Calculated properties

Compound & Space group & Theory & Remark & Result \\
\hline
ordered In0.2Al0.8P0.8Sb0.2 & R3m, #160 & PBEsol & doubtful: the gap is so narrow that the bands may be inverted & me* 0.34 mₑ \\
Cl3Rb & R-3m, #166 & r²SCAN & - & ΔHf -1.14 eV atom⁻¹ \\